Simulation summary

Compound, Space group, System, Method, Remark, "E_seg at the site nearest the fault plane, negative for binding [eV]", "E_seg at the most stable site near the fault, negative for binding [eV]"
hexagonal titanium (Ti), "P63/mmc, No. 194", Mn substituting for Ti at the unstable stacking fault for 1/3[-12-10] slip on (10-10), RPBE on r2SCAN geometries, not checked against measurements, 0.064, -0.114